DFT results

Compound & Symmetry & Functional & Remark & Energy of mixing from Sr5Sb3O12 and Sr5P3O12 in the P-1 structure [meV/atom] \\
\hline
Sr$_{5}$SbP$_{2}$O$_{12}$ & P2/m & TPSS & doubtful: it includes the strain energy of another functional's geometry & -56.92 \\